Computed values

crystal	symmetry	system	method	result
NiSi4	P-3m1	compare: mixture	DFT-PBEsol	PBEsol equilibrium volume 17.02 Å³/atom; E_form at the PBEsol level -0.124 eV/atom
Ge2P2S6	C2/m	-	r2SCAN+rVV10	atomic volume 22.4 Å³/atom